| formula | symmetry | system | method | result |
|---|---|---|---|---|
| Tm$_{2}$Cu$_{2}$Pb | Cmmm | - | r²SCAN | bulk modulus B 78 GPa |
| HfZr$_{2}$O (31-3) | C2/c | - | r²SCAN | surface formation energy 2.09 J/m² |
| Cu$_{2}$GeO$_{3}$ | Cc | Sc substituting for Ge ($\mathrm{Sc_{Ge}}$) | r2SCAN, against HSE06's band edges | acceptor energy level E$_{A}$ measured from the top of the valence band 0.58 eV; ionisation energy of the defect's deepest level with respect to the closer band edge 0.58 eV; defect emission peak energy 0.75 eV; classical capture barrier height in the configuration coordinate diagram 0.65 eV |
| YRh4B4 | P42/nmc | - | r²SCAN | net magnetic moment μ 0.00 Bohr magnetons per atom |
| InSnSb (01-11) | P3m1 | - | r2SCAN+rVV10 | surface formation energy 0.48 J/m² |
| YGaI | P-3m1 | - | r2SCAN+rVV10 | volume per atom 28.7 A^3/atom |
| AgZn$_{2}$GaS$_{4}$ | I-42m | - | DD-RSH-CAM with spin-orbit coupling | calculated band gap E$_{g}$ 3.34 eV |
| CdAlAsSe | R3m | - | a fit to the RPA's screening (on r2SCAN's bands) | range-separation parameter of the model dielectric function 1.18 Å⁻¹ |